First-principles data

ammonium tetrafluoroaluminate (NH4AlF4) [P42/mbc, #135]
functional: r2SCAN and r2SCAN+rVV10
optical dielectric constant: 2.07
ionic dielectric constant: 4.02
real part of the refractive index: 1.44
Δn: 0.016
below-gap reflectance: 0.032
electronic polarizability: 4.97 Å³ per formula unit
expt.: NH4AlF4 (phase not stated): refractive index 1.4 (at 589 nm)